HSE06 run on barium hafnium sulfide (Ba₅Hf₄S₁₃) (space group I4/mmm), Pb_Ba defect (site 2 of 3), 1 in 10 finished: calculated widest gap near the Fermi level = 1.392 eV, calculated gap between filled and empty levels = 1.392 eV